DFT results

formula, case, method, remark, result
elementary step cyclo[CH(SiH2)CHCHCHCH]_ads → Cp_ads + SiH2_ads at the silicon/titanium-terminated Ti5Si3(0001) surface, -, harmonic transition-state theory on rev-vdW-DF2, this method missed its lab check on barriers; the program warned about an electronic state, "log10 of the rate constant of the forward reaction in s⁻¹ at 200 °C 9.6; log10 of the rate constant of the forward reaction in s⁻¹ at 300 °C 10.1; log10 of the rate constant of the forward reaction in s⁻¹ at 400 °C 10.5; log10 of the site-normalized backward rate constant in s⁻¹ at unit coverages, 300 °C 1.1"
splitting of surface-bound SiCl4 into adsorbed SiCl3 and one chlorine adatom on the silicon-terminated (10-12) face of TaSi2 precovered with 6.5 iodine atoms per square nanometer, lateral cell area: 1.53 nm², harmonic transition-state theory on rev-vdW-DF2, "this method missed its lab check on clean surfaces' barriers; the surface itself rearranges; an adsorbed state may be short-lived; the barrier may be too high, as the path starts above the reactants' lowest state; the layer rearranges into a higher form than its reference, and a lower one may exist; the search may have missed a lower arrangement of the layer; DFT didn't follow the whole path; may be too fast, as any rise to the separated fragments isn't counted", log10 of the rate constant of the forward reaction in s⁻¹ at 200 °C -19.4; log10 of the rate constant of the forward reaction in s⁻¹ at 300 °C -13.9; log10 of the rate constant of the forward reaction in s⁻¹ at 400 °C -10.1
CH3CH2I(ads) → C2H5(ads) + I(ads) on acetylacetonate-covered Ir(111) (3.1 ligands/nm²), "1.61 nm² cell, acac: acetylacetonate", harmonic transition-state theory on rev-vdW-DF2, "this method missed its lab check on clean surfaces' barriers; the layer has a lower arrangement that the search missed; the layer rearranges into a higher form than its reference, and a lower one may exist; the search may have missed a lower arrangement of the layer; further bonds break past the saddle", "log10 of the rate constant of the forward reaction in s⁻¹ at 200 °C 3.4; log10 of the rate constant of the forward reaction in s⁻¹ at 300 °C 4.8; log10 of the rate constant of the forward reaction in s⁻¹ at 400 °C 5.8; log10 of the probability of reaction per impinging gas molecule at 300 °C, provided the layer does not block it -8.7"
reaction TiCpCl3* + SiI3* → TiCpCl2* + SiClI3* on Si-terminated TiSi(210) (axes b < c < a), -, harmonic transition-state theory on RPBE//rev-vdW-DF2, "an adsorbate has partly split; a lower path, on which other bonds change too, may exist; a much lower path may exist; further bonds break past the saddle", "log10 k_fwd (s⁻¹ per site, unit coverages) at 200 °C 0.5"
the reaction Pt(CH3)2(CO)2* → Pt(CH3)2(CO)* + CO* on Si-terminated PtSi(011) (axes b < a < c) precovered with 3.8 CH3 per nm², 1.58 nm² cell, harmonic transition-state theory on r2SCAN+rVV10//rev-vdW-DF2, "the same calculation in rev-vdW-DF2 missed its lab check on clean surfaces' barriers; may be too fast, as any rise to the separated fragments isn't counted", "log10 of the rate constant of the forward reaction in s⁻¹ at 200 °C 11.5; log10 of the rate constant of the forward reaction in s⁻¹ at 300 °C 11.8; log10 of the rate constant of the forward reaction in s⁻¹ at 400 °C 12.1; log10 of the probability of reaction per impinging gas molecule at 300 °C, provided the layer does not block it 0.0"
reaction Al(dmap)* → Al* + dmap* on Al/Cu-terminated θ-CuAl2(101), dmap: 1-dimethylamino-2-propoxide, harmonic transition-state theory on optB88-vdW//rev-vdW-DF2, the same calculation in rev-vdW-DF2 missed its lab check on barriers; the saddle has no imaginary mode on a rigid slab, "log10 of the rate constant of the forward reaction in s⁻¹ at 200 °C 2.5; log10 of the rate constant of the forward reaction in s⁻¹ at 300 °C 4.4; log10 of the rate constant of the forward reaction in s⁻¹ at 400 °C 5.7; log10 of the site-normalized backward rate constant in s⁻¹ at unit coverages, 300 °C 7.2"
reaction Co(iPr-amd)2* → Co(CH3CH(CH3)NC(CH2)NCH(CH3)CH3)(iPr-amd)* + H* on Si-terminated CoSi2(111) precovered with 2.0 N(CH3)2 per nm², "1.49 nm² cell, iPr-amd: N,N'-diisopropylacetamidinate", harmonic transition-state theory on rev-vdW-DF2, "this method missed its lab check on clean surfaces' barriers; may be too fast, as any rise to the separated fragments isn't counted", "log10 of the rate constant of the forward reaction in s⁻¹ at 200 °C 1.6; log10 of the rate constant of the forward reaction in s⁻¹ at 300 °C 3.3; log10 of the rate constant of the forward reaction in s⁻¹ at 400 °C 4.5; log10 of the probability of reaction per impinging gas molecule at 300 °C, provided the layer does not block it -4.8"
the reaction Al(N(CH3)2)(acac)* → Al(N(CH3)2)* + acac* on Al-terminated Ni2Al3(10-11), acac: acetylacetonate, harmonic transition-state theory on r2SCAN+rVV10//rev-vdW-DF2, the same calculation in rev-vdW-DF2 missed its lab check on barriers, "log10 of the rate constant of the forward reaction in s⁻¹ at 200 °C -2.6; log10 of the rate constant of the forward reaction in s⁻¹ at 300 °C 0.3; log10 of the rate constant of the forward reaction in s⁻¹ at 400 °C 2.3; log10 of the site-normalized backward rate constant in s⁻¹ at unit coverages, 300 °C 2.1"
dissociation of adsorbed CH3C(CH)N into adsorbed CH3CN and CH on Ni/Si-terminated NiSi(010) (lattice parameters b < a < c), -, harmonic transition-state theory on r2SCAN+rVV10//rev-vdW-DF2, "the same calculation in rev-vdW-DF2 missed its lab check on barriers; the barrier may be too low, as DFT didn't follow the whole path", "log10 of the rate constant of the forward reaction in s⁻¹ at 200 °C -0.5; log10 of the rate constant of the forward reaction in s⁻¹ at 300 °C 1.9; log10 of the rate constant of the forward reaction in s⁻¹ at 400 °C 3.6; log10 of the site-normalized backward rate constant in s⁻¹ at unit coverages, 300 °C 0.2"
adsorbed Si3H8 → adsorbed SiH3SiHSiH3 + adsorbed H on Co/Si-terminated CoSi(100) bearing 0.6 iPr-dad ligands per nm², "1.56 nm² cell, iPr-dad: 1,4-diisopropyl-1,4-diazabutadiene", harmonic transition-state theory on rev-vdW-DF2, this method missed its lab check on clean surfaces' barriers; an adsorbate has partly split; an adsorbed state may be short-lived; it may split as it lands, log10 of the rate constant of the forward reaction in s⁻¹ at 200 °C 10.6; log10 of the rate constant of the forward reaction in s⁻¹ at 300 °C 11.1; log10 of the rate constant of the forward reaction in s⁻¹ at 400 °C 11.4
reaction RhCp(CO)2* → Rh(CO)2* + (Cp)* on Rh(211) precovered with 7.3 CO per nm², lateral cell area: 1.78 nm², harmonic transition-state theory on optB88-vdW//rev-vdW-DF2, "the same calculation in rev-vdW-DF2 missed its lab check on clean surfaces' barriers; the barrier may be too high, as the path starts above the reactants' lowest state; may be too fast, as any rise to the separated fragments isn't counted", "log10 of the rate constant of the forward reaction in s⁻¹ at 200 °C 3.1; log10 of the rate constant of the forward reaction in s⁻¹ at 300 °C 4.7; log10 of the rate constant of the forward reaction in s⁻¹ at 400 °C 5.8; log10 of the probability of reaction per impinging gas molecule at 300 °C, provided the layer does not block it 0.0"
reaction Mo((CH3)3CN)2(N(CH3)2)2* → Mo((CH3)3CN)2(N(CH3)2)* + N(CH3)2* on Mo(321) precovered with 3.0 N(CH3)2 per nm², lateral cell area: 1.67 nm², harmonic transition-state theory on rev-vdW-DF2, "this method missed its lab check on clean surfaces' barriers; the program warned about an electronic state; an adsorbed state may be short-lived; may be too fast, as any rise to the separated fragments isn't counted", log10 of the rate constant of the forward reaction in s⁻¹ at 200 °C -3.9; log10 of the rate constant of the forward reaction in s⁻¹ at 300 °C -2.2; log10 of the rate constant of the forward reaction in s⁻¹ at 400 °C -1.0
"surface reaction SiHCl3* → SiHCl2* + Cl* on CsCl-type RuSi (110), Ru/Si-terminated, carrying 14.4 Si per nm² beforehand", lateral cell area: 0.97 nm², harmonic transition-state theory on r2SCAN+rVV10//rev-vdW-DF2, the same calculation in rev-vdW-DF2 missed its lab check on clean surfaces' barriers; the surface itself rearranges, "log10 of the rate constant of the forward reaction in s⁻¹ at 200 °C 2.3; log10 of the rate constant of the forward reaction in s⁻¹ at 300 °C 4.0; log10 of the rate constant of the forward reaction in s⁻¹ at 400 °C 5.3; log10 of the site-normalized backward rate constant in s⁻¹ at unit coverages, 300 °C 0.6; log10 of the reaction probability per gas-surface collision at 300 °C -8.5"
N2O* → N2* + O* step on an Ru(0001) slab with 1.9 chd per nm² already adsorbed, "1.59 nm² cell, chd: 1,3-cyclohexadiene", harmonic transition-state theory on optB88-vdW//rev-vdW-DF2, the same calculation in rev-vdW-DF2 missed its lab check on clean surfaces' barriers, "log10 of the rate constant of the forward reaction in s⁻¹ at 200 °C 12.1; log10 of the rate constant of the forward reaction in s⁻¹ at 300 °C 12.3; log10 of the rate constant of the forward reaction in s⁻¹ at 400 °C 12.5; log10 of the site-normalized backward rate constant in s⁻¹ at unit coverages, 300 °C -13.4; log10 of the probability of reaction per impinging gas molecule at 300 °C, provided the layer does not block it 0.0"
dissociation of adsorbed Al(CH3CH(CH2)CH3)(Cp) into adsorbed Al(CH3CH(CH2)CH3) and adsorbed Cp on the Al/Rh-terminated RhAl(110) surface, -, harmonic transition-state theory on rev-vdW-DF2, "this method missed its lab check on barriers; an adsorbate's ring lies on the surface, and has nearly left its metal", log10 of the rate constant of the forward reaction in s⁻¹ at 200 °C 10.7; log10 of the rate constant of the forward reaction in s⁻¹ at 300 °C 11.2; log10 of the rate constant of the forward reaction in s⁻¹ at 400 °C 11.5
"SiHCl3* ⟶ SiHCl2* + Cl* on a 8.7 nm⁻² Cl-precovered, Si-terminated NiSi2(111) surface", lateral cell area: 1.15 nm², harmonic transition-state theory on optB88-vdW//rev-vdW-DF2, "the same calculation in rev-vdW-DF2 missed its lab check on clean surfaces' barriers; the surface itself rearranges; the barrier may be too high, as the path starts above the reactants' lowest state; the layer rearranges into a higher form than its reference, and a lower one may exist", log10 of the rate constant of the forward reaction in s⁻¹ at 200 °C -19.3; log10 of the rate constant of the forward reaction in s⁻¹ at 300 °C -13.9; log10 of the rate constant of the forward reaction in s⁻¹ at 400 °C -10.1